Calculated properties

Crystal, Space group, Theory, Remark, Formation energy referenced to the C222 phases of ZrSi₂O₆ and ZrGe₂O₆ [meV/atom]
ZrSiGeO₆, P2, HSE03, doubtful: it includes the strain energy of another functional's geometry, 3.787